First-principles data

Crystal, Method, Remark, "Standard deviation over sites of the lowest single-hop barrier (charge +1, H moves among the metals) [eV]"
O vacancy holding one H in amorphous In-Al oxide (In:Al = 2:1), HSE06 (relaxed in HSE06), a learned potential made the glass; not checked against measurements; in r2SCAN it would probably ionise first at some sites, 0.38